Calculated properties

At the r2SCAN+rVV10 with HSE06 band edges level, Cl replacing O in Pb$_2$Ti$_3$O$_8$ in No. 12 (4i site at (0.4, 0, 0.54), under the growth conditions most favorable for the defect) (remark: further charges may be stable) shows a formation energy in the +1 charge state with the Fermi level at the valence band maximum of -0.79 eV.
At the HSE06 level, Li$_3$PbMnO$_6$ in No. 1 shows a calculated direct gap E$_g$^dir of 1.39 eV and a calculated E$_g$^SOC of 1.37 eV.
At the r2SCAN shifted to the HSE06 gap level, LaCeH$_2$S$_2$ in No. 187 shows a calculated E$_{onset}$ − E$_g$ of 0.24 eV, a direct absorption edge (α = 10 μm⁻¹) of 5.02 eV, an α at 589 nm (direct transitions only) of 0.00 per μm and a η$_{max}$ of an ideal 0.5 μm thick solar cell (direct transitions only) of 9.7 %.
At the r2SCAN+rVV10 and r2SCAN level, La$_3$CuSiSe$_7$ in No. 173 shows an effective mass of the hole polaron of 1.6 m₀.
According to r2SCAN+SOC, MoFePt$_6$ in No. 123 has a magneto-crystalline anisotropy energy density K$_{MCA}$ of 1.30 MJ/m³ and an anisotropy energy E$_{ani}$ of 0.97 meV per magnetic atom.
At the r2SCAN level, Cs$_2$TlF$_6$ in No. 225 shows a Curie temperature (Tc) of 53 K, a paramagnetic Curie–Weiss temperature of 238 K, a spin wave stiffness D of 270 meV Å² and an A$_{exch}$ of 0.56 pJ/m.
According to HSE06+SOC, electron transport in 4H-Ge in No. 194 has a thermopower at 600 K for a doping level of 1e+18 cm⁻³ of -460 uV/K, a thermopower at 600 K for a doping level of 1e+19 cm⁻³ of -286 uV/K, a thermopower at 600 K for a doping level of 1e+20 cm⁻³ of -182 uV/K and a thermopower at 600 K for a doping level of 1e+21 cm⁻³ of -74 uV/K.
According to r2SCAN, K$_4$CoIr$_3$S$_8$ in No. 166 has an Ir NQCC (absolute value) of 193 MHz and a highest nuclear quadrupole resonance frequency of iridium of 105 MHz.
At the r2SCAN level, Ca$_3$Hg$_2$In in No. 123 shows a mercury electric field gradient (V$_{zz}$) of 5.57 ×10²¹ V/m², an EFG asymmetry parameter η at the Hg site of 0.00, a Hg NQCC (absolute value) of 52.1 MHz and a highest nuclear quadrupole resonance frequency of mercury of 26.0 MHz.
At the r2SCAN with hybrid band edges level, the a-Ti$_{0.8}$Hf$_{0.2}$O$_2$/4H-SiC interface (remark: a learned potential made the glass; this method failed a lab check: barrier for electrons) shows a ΔE$_c$ (barrier for electrons) of -0.436 eV.
At the r2SCAN level, Sr$_3$Cr$_2$NbO$_9$ in No. 164 shows a paramagnetic Curie–Weiss temperature of -222 K.
According to r2SCAN+SOC, p-type conduction in vaterite-type YBO$_3$ in No. 15 has a maximum power factor per unit relaxation time (PF/τ) at 600 K of 25 ×10¹⁰ W/(m K² s) and a maximum power factor per unit relaxation time (PF/τ) at 900 K of 27 ×10¹⁰ W/(m K² s).
According to r2SCAN, the 193Ir Mössbauer spectrum of Ba$_2$Ir$_2$Sn$_2$N in No. 12 has a ΔE$_Q$(Ir) of 1.40 mm/s, an iridium electric field gradient (V$_{zz}$) of 7.85 ×10²¹ V/m² and an EFG asymmetry parameter η at the Ir site of 1.
At the r2SCAN with HSE06 band edges level, Gd replacing Zr in HfZrO$_4$ in No. 115 (in the growth limit that most favours this defect) (remark: further charges may be stable) shows a formation energy in the -1 charge state with the Fermi level at the valence band maximum of 2.71 eV.
According to r2SCAN, moganite-type AlPO4 in P2/c (at 300 K) has a 50% thermal conductivity accumulation frequency at 100 nm grain size of 73 cm⁻¹ and a 90% thermal conductivity accumulation frequency at 100 nm grain size of 312 cm⁻¹.
According to r2SCAN+SOC, MnNi5Pt6 in Cmmm has an orbital moment μ$_L$ of Mn for spins parallel to the c axis of 0.025 μ_B and a manganese orbital moment m$_{orb}$ for S ∥ a of 0.033 μ_B.
According to r2SCAN+rVV10, CoAuSb$_6$ in No. 12 has an Au NQCC (absolute value) of 35.5 MHz and a highest nuclear quadrupole resonance frequency of gold of 18.8 MHz.
At the r2SCAN level, BaCa$_2$Zn in No. 123 shows an EFG asymmetry parameter η at the Zn site of 0.00, a Zn NQCC (absolute value) of 1.77 MHz and a highest nuclear quadrupole resonance frequency of zinc of 0.530 MHz.
According to HSE06+SOC, p-type conduction in Ba$_3$TiSn$_2$O$_9$ in No. 164 has a thermopower at 900 K for a doping level of 1e+18 cm⁻³ of 841 uV/K, a thermopower at 900 K for a doping level of 1e+19 cm⁻³ of 643 uV/K, a thermopower at 900 K for a doping level of 1e+20 cm⁻³ of 445 uV/K and a thermopower at 900 K for a doping level of 1e+21 cm⁻³ of 248 uV/K.
According to r2SCAN+rVV10, Sr$_2$RhN in No. 123 has a plasma energy of 3.35 eV, a root mean square (RMS) electron velocity on the Fermi surface of 5.11 ×10⁵ m/s, a ρ$_0$ × λ of 24.2 ×10⁻¹⁶ Ω m², a minimum plasma frequency of 1.69 eV, a largest principal plasma frequency of 5.29 eV and a resistivity–mean free path product along the best axis of 10.5 ×10⁻¹⁶ Ω m².
At the r2SCAN+U level, Co$_3$(BO$_3$)(PO$_4$) in No. 8 shows a mean-field estimate of the ordering temperature of 38 K.
According to r2SCAN, the 193Ir Mössbauer spectrum of Ir$_2$ZnSi in No. 123 has a ΔE$_Q$(Ir) of 1.60 mm/s, an iridium electric field gradient (V$_{zz}$) of 10.4 ×10²¹ V/m² and an EFG asymmetry parameter η at the Ir site of 0.00.
At the r2SCAN+U level, MnRhSbO$_6$ in No. 15 shows a d ln M/d ln V of 1.31 and a bulk modulus B of 128 GPa.
At the r2SCAN+rVV10 level, Hg3MnTe4 in P-43m shows a mercury electric field gradient (V$_{zz}$) of 2.66 ×10²¹ V/m², an EFG asymmetry parameter η at the Hg site of 0.00, a Hg NQCC (absolute value) of 24.8 MHz and a highest nuclear quadrupole resonance frequency of mercury of 12.4 MHz.
According to r2SCAN+rVV10 with HSE06 band edges, Mn replacing La in La$_4$N$_2$Se$_3$ in No. 15 (Wyckoff position 8f (0.16, 0.42, 0.57), at the chemical potential limit most favorable to the defect) (remark: further charges may be stable) has a formation energy in the +4 charge state with the Fermi level at the valence band maximum of 0.53 eV, a formation energy in the +3 charge state with the Fermi level at the valence band maximum of 0.22 eV and a formation energy in the 0 charge state with the Fermi level at the valence band maximum of 1.99 eV.
According to r2SCAN, ZrSiO$_4$ in No. 141 has an effective mass of the hole polaron of 8.0 m₀.
According to r2SCAN+rVV10 with HSE06 band edges, orthorhombic ZnSb(100)/orthorhombic Sb$_2$Se$_3$(101) (remark: this method missed its lab check) has a conduction band step from Sb$_2$Se$_3$ to ZnSb of 0.28 eV.
At the r2SCAN level, Y$_5$AlSi$_2$ in No. 140 shows a plasma energy of 1.59 eV, a root mean square (RMS) electron velocity on the Fermi surface of 2.23 ×10⁵ m/s, a ρ$_0$ × λ of 47.8 ×10⁻¹⁶ Ω m², a minimum plasma frequency of 1.27 eV, a largest principal plasma frequency of 1.72 eV and a resistivity–mean free path product along the best axis of 41.8 ×10⁻¹⁶ Ω m².
According to r2SCAN+SOC, W$_3$Te$_2$Se$_4$ in No. 187 (remark: The undoped crystal's own electrons and holes change the coefficient by 10 μV/K or more up to 10¹⁸ per cm³ at 600 K and up to 10¹⁹ at 900 K, and the second set's often at heavier doping and lower temperature too. Those values, of which some even have their sign reversed, hang on the gap, and on giving electrons and holes the same relaxation time. r2SCAN usually makes a gap too narrow. HSE06 gives these bands a gap of 0.77 eV) has an intrinsic Seebeck coefficient at 900 K with DOS scattering of 0 uV/K.
At the r2SCAN level, CuAu$_2$Zn$_8$ in No. 12 shows an Au NQCC (absolute value) of 120 MHz and a highest nuclear quadrupole resonance frequency of gold of 62.8 MHz.
According to r2SCAN, the neutral Sn vacancy in Ag$_2$ZnSnS$_4$ in No. 121 (Sn-rich limit) (remark: ends as Zn on Sn's site beside a vacancy of Zn) has a formation energy of 4.18 eV.
According to GW (G₀W₀@r2SCAN), Zn$_2$SiO$_4$ in No. 122 has a calculated bandgap of 5.85 eV. Measurements on Zn2SiO4 (willemite, R-3) find a band gap of 5.4 eV.